DFT results

crystal & symmetry & theory & mean atomic volume [A^3/atom] \\
\hline
Pd7SbAs2 & I4/mmm & r2SCAN & 16.6 \\
NaLiO & Pnma & r2SCAN & 9.7 \\
Ba₂AcSF₅ & P4/nmm & r2SCAN & 20.1 \\
PbCu₇Mn₄AlGe₃Se₁₆ & P1 & r2SCAN & 23.2 \\
Os₂SiS₃ & P1̄ & r2SCAN+rVV10 & 15.7 \\
BaSnF4 & P4/nmm & r2SCAN+rVV10 & 16.8 \\
Fe2TiSi & Fm-3m & r2SCAN+rVV10 & 11.2 \\
wurtzite-derived Mg2SbN3 & Cmc21 & r2SCAN+rVV10 & 13.4 \\